Calculated properties

When S substituting for P (8-fold site) in WP2 (C2/m) (1 in 24) is calculated with SOGGA (remark: doubtful: it includes the strain energy of another functional's geometry), the substitution energy is 0.61 eV.
When monoclinic LaBrI2 (P2_1/m) is calculated with r²SCAN, the calculated Eg is 2.69 eV.
When the (10-10) face of trigonal Fe2Co3Ga (P-3m1) (d_slab = 10.3 Å) is calculated with GGA-PBEsol, the E_surf is 2.73 J/m².
When Sn substituting for S (site 1 of 2) in 4H-ZnS (P63mc) (1 in 16) is calculated with r2SCAN+D3(BJ)-ATM (remark: doubtful: the moment doesn't fit the electron count, so bands are partly filled on this k-mesh), the total magnetic moment per cell is 0.625 μ_B and the largest local spin magnetic moment μ_spin is 0.121 μ_B.
When an O_F center (site 1 of 3) in triclinic Cs3YF6 (P-1) (1 out of 18) is calculated with HSE (remark: doubtful), the calculated largest energy gap near the Fermi level is 3.608 eV.
We ran TM on the (100) surface of SrCa2Zn2 (I4/mmm) (7.4 Å film) (remark: doubtful: it includes the strain energy of another functional's geometry) and found that its E_surf is 0.59 J/m².
When a H_O center in cubic dinickel orthosilicate (Fd-3m) (3.12% H doping) is calculated with HSE, the calculated largest energy gap near the Fermi level is 2.654 eV, the calculated HOMO-LUMO gap is 2.654 eV, the total magnetic moment per cell is 31 μ_B and the largest local spin magnetic moment μ_spin is 1.745 μ_B.
We ran HSE on the (110) face of cubic PtCu2Al (F-43m) (d_slab = 6.3 Å) and found that its work function Φ is 4.82 eV.
We ran r2SCAN+D3(BJ) on triclinic ZrSnS4 (P1) and found that its length of lattice vector a is 3.655 angstrom, its unit-cell parameter b is 6.416 angstrom and its lattice constant c is 12.42 angstrom.
We ran BEEF-vdW on W substituting for Ta in Ta4AlSi (I422) (1 in 16) and found that its DOS near EF (about ±0.4 eV) is 0.625 states/eV per atom.
When a Mo_V center in AlB2-type vanadium diboride (1 out of 8) is calculated with HSE, the substitution energy is 1.63 eV.
When the (110) face of tetragonal MnCo2Al3 (P4/mmm) (d_slab = 4.0 Å) is calculated with r²SCAN (remark: doubtful), the E_surf is 1.99 J/m².
When the (0001) face of rhombohedral NbNi3 (R-3m) (d_slab = 19.2 Å) is calculated with r2SCAN+rVV10, the E_surf is 2.60 J/m².
We ran LDA on the (101) face of tetragonal tungsten digermanide (I4/mmm) (d_slab = 15.3 Å) and found that its DOS near EF (about ±0.2 eV) is 0.405 states/eV per atom.
We ran r²SCAN on the (110) surface of Mg5PdAg4 (P4/mmm) (9.2 Å film) and found that its E_surf is 1.01 J/m².
We ran r2SCAN+rVV10 on a neutral V_Fe center (site 4 of 5) in orthorhombic Fe7Co (Pmmm) (32-atom supercell, Co-rich conditions) (remark: doubtful: it includes the strain energy of another functional's geometry) and found that its energy of formation is 2.45 eV.